At the r²SCAN level, Cr₄K₂O₁₃ in No. 7 shows a mean atoms-in-molecules (AIM) charge on K of 0.91 e, a mean atoms-in-molecules (AIM) charge on Cr of 2.18 e and a mean atoms-in-molecules (AIM) charge on O of -0.81 e.
At the HSE06 level, Ba₂NpO₆Pa in No. 225 shows a calculated band gap of 0.75 eV.
At the r²SCAN level, MgPd₂Sc₄Zn in No. 166 shows a real part ε1 of the complex permittivity for 633 nm light of -1.4 and an absorptive part ε2 of the complex permittivity for 633 nm light of 7.0.
At the r²SCAN level, AlLa₂Ni₄Si₃ in No. 115 shows an ε2 at 0.5 eV excluding the intraband (Drude) term of 89, an ε2 at 0.75 eV excluding the intraband (Drude) term of 39, an ε2 at 1 eV excluding the intraband (Drude) term of 23, an ε2 at 1.25 eV excluding the intraband (Drude) term of 17, an ε2 at 1.5 eV excluding the intraband (Drude) term of 14 and an ε2 at 2 eV excluding the intraband (Drude) term of 14.
According to r²SCAN, Ga₂H₂Yb in No. 164 has a density of states at the Fermi level of 0.12 per eV per atom.
At the r²SCAN level, Mn6Rh5Pt in Cmmm shows an ωp of 3.44 eV, a vF,rms of 3.69 ×10⁵ m/s, a ρ0λ product of 17.2 ×10⁻¹⁶ Ω m², a minimum plasma frequency of 2.28 eV, a highest plasma frequency ωp in any direction of 4.04 eV and a ρλ along the most favorable axis of 12.2 ×10⁻¹⁶ Ω m².
At the r²SCAN level, La3RhIn3Ge2 in P-62m shows a Ge 4p contribution to N(EF) in states per eV per Ge atom of 0.089.
According to r2SCAN shifted to the HSE06 gap, Ba2Sr3CaMg2Si4O16 in P3m1 has a refractive index perpendicular to the c axis at 589 nm of 1.75 and a refractive index at 589 nm for light polarized along c of 1.79.